crystal, case, theory, remark, "ΔΦB,n (> 0 when the effective work function increases) [eV]"
Al_Zr defect in an MIM stack of orthorhombic Hf₀.₅Zr₀.₅O₂ between TiN(111) electrodes with an excess of 5.6 O/nm², "3.1 Å from the electrode's outer plane at interface 2, in the orthorhombic Hf0.5Zr0.5O2, at a site bonded to 6 O, 6.3×10¹³ per cm²", r²SCAN, one site in one model; the oxide holds a little charge at the Fermi level; only its sign was checked against measurements, 0.11
an O vacancy in a stack of amorphous HfO2 between TiN(001) electrodes, "4.3 Å from the electrode's outer plane at interface 2, in the amorphous HfO2, at a site bonded to 3 Hf, 8.6×10¹³ per cm²", r²SCAN, one site in one model; only its sign was checked against measurements, -0.02
interstitial H in a stack of amorphous SiO2 between TiN(001) electrodes with 1.7 more O per nm², "3.2 Å inside the electrode from interface 1, 8.6×10¹³ per cm²", GGA-PBEsol, one site in one model; only its sign was checked against measurements, 0.00